monoclinic O1 P1 Ta1(010) surface [P2<sub>1</sub>/c], 5.7 Å thin film
functional: r2SCAN meta-GGA
ionization energy: 4.96 eV

A-type yttrium(III) oxide(0001) surface [P-3m1], 17.7 Å thin film
functional: HSE06@PBE
ionization energy: 7.51 eV

rhombohedral ordered PbS<sub>0.5</sub>Se<sub>0.5</sub>(11-20) surface [R-3m], 8.5 Å thin film
functional: HSE06 hybrid DFT
ionization energy: 5.02 eV

SnPt3S8 [P-3m1], sheet, 2 layers
functional: DFT-LDA
ionization energy: 5.79 eV

rhombohedral Hg2 S1 Se2 Te1 Zn2(11-20) surface [R3m], 8.6 Å thin film
functional: DFT-LDA
ionization energy: 5.63 eV

Mo3 S4 Te4 W1, nanosheet
functional: DFT (PBEsol)
remark: doubtful
ionization energy: 5.81 eV

rock-salt PbTe [Fm-3m], (001) surface, 13.1 Å film
functional: DFT (PBE)
ionization energy: 4.64 eV
expt.: PbTe (Fm-3m): ionisation energy = 5 eV (sum of gap and electron affinity)

hexagonal BN (boron nitride) [P-6m2], nanosheet, 2L
functional: DFT-LDA
remark: doubtful
ionization energy: 6.14 eV

GaSe (gallium(II) selenide), nanosheet
functional: PBE+D3(BJ)
ionization energy: 5.84 eV

tetragonal Al1 Ge1 Na1(100) surface [P4/nmm], 4.2 Å thin film
functional: RPBE
ionization energy: 3.05 eV

CsCl-type cesium hydride(110) surface, 21.8 Å thin film
functional: PBE+D3(BJ)
ionization energy: 2.80 eV

α-HGaO<sub>2</sub>(010) surface [Pnma], 6.0 Å thin film
functional: HSE06@PBE
ionization energy: 8.75 eV